{"compound": "TaVO5", "space_group": "I4mm", "method": "DFT-PBE", "enthalpy of formation [eV/atom]": -2.41}
{"compound": "ordered Ge0.5Si0.5O2", "space_group": "P-6m2", "method": "DFT-PBE", "enthalpy of formation [eV/atom]": -2.10}
{"compound": "delta-Ni5Ga3", "method": "DFT-PBEsol", "remark": "doubtful: it includes the strain energy of another functional's geometry", "enthalpy of formation [eV/atom]": -0.41}
{"compound": "ordered In0.875Ga0.125P0.75As0.25", "space_group": "Pm", "method": "DFT (LDA)", "enthalpy of formation [eV/atom]": -0.22}
{"compound": "Rb3MgFe2F9", "space_group": "P63/mmc", "method": "PBE+U", "enthalpy of formation [eV/atom]": -3.03}
{"compound": "InAgTi2O6", "space_group": "I-42m", "method": "revTPSS", "remark": "doubtful: it includes the strain energy of another functional's geometry", "enthalpy of formation [eV/atom]": -2.09}
{"compound": "BaY2Zr", "space_group": "P-6m2", "method": "PET-OMat-S (machine-learned potential)", "enthalpy of formation [eV/atom]": 0.23}
{"compound": "HfWO4", "space_group": "P4/mmm", "method": "DFT-PBE", "enthalpy of formation [eV/atom]": -2.40}
{"compound": "RbCsGeF6", "space_group": "P3m1", "method": "SevenNet-l3i5 (machine-learned potential)", "enthalpy of formation [eV/atom]": -2.80}
{"compound": "ordered Cd0.8Zn0.2Se", "space_group": "I-4m2", "method": "PET-MAD-S 1.6 (machine-learned potential)", "enthalpy of formation [eV/atom]": -0.78}
{"compound": "CrGa2O4", "space_group": "Fd-3m", "method": "DFT-PBE", "remark": "not the ground state", "enthalpy of formation [eV/atom]": -1.57}
{"compound": "TiV2Co6Ni3", "space_group": "R-3m", "method": "DFT-PBE", "enthalpy of formation [eV/atom]": -0.25}
{"compound": "ScTaIn2", "space_group": "Cmmm", "method": "DFT-PBE", "remark": "doubtful: it includes the strain energy of another functional's geometry", "enthalpy of formation [eV/atom]": -0.06}
{"compound": "ordered In0.75Ga0.25Se0.5S0.5", "space_group": "P3m1", "method": "r2SCAN+rVV10", "remark": "doubtful: it includes the strain energy of another functional's geometry", "enthalpy of formation [eV/atom]": -0.68}
{"compound": "ZrSnC2", "space_group": "P-4m2", "method": "DFT-PBEsol", "enthalpy of formation [eV/atom]": 0.37}
{"compound": "AgInTe2", "space_group": "P-4m2", "expt.": "AgInTe2 (I-42d): formation enthalpy = -123 kJ/mol", "method": "r2SCAN+D4", "enthalpy of formation [eV/atom]": -0.34}
{"compound": "GaBNAs", "space_group": "P-6m2", "method": "PBE+D3(BJ)", "enthalpy of formation [eV/atom]": 0.18}
{"compound": "BaCuRuAs2", "space_group": "I-4m2", "method": "DFT (LDA)", "enthalpy of formation [eV/atom]": -0.50}
{"compound": "Ho9Fe5Si8", "space_group": "Immm", "method": "DFT-PBE", "enthalpy of formation [eV/atom]": -0.61}
{"compound": "CdI2-type TiTe2", "expt.": "formation enthalpy = -50.9 kcal/mol", "method": "PBE+D3(BJ)", "enthalpy of formation [eV/atom]": -0.70}
{"compound": "WSiC2", "space_group": "P3m1", "method": "DFT (r2SCAN)", "remark": "doubtful: it includes the strain energy of another functional's geometry", "enthalpy of formation [eV/atom]": 0.18}
{"compound": "ordered Sn0.375Si0.625", "space_group": "Pm", "method": "DFT-PBE", "enthalpy of formation [eV/atom]": 0.19}
{"compound": "W2CAl", "space_group": "R-3m", "method": "DFT-PBEsol", "enthalpy of formation [eV/atom]": 0.02}
{"compound": "WC", "space_group": "P63mc", "expt.": "WC (P-6m2): formation enthalpy = -39 kJ/mol (298 K)", "method": "RPBE", "enthalpy of formation [eV/atom]": 0.42}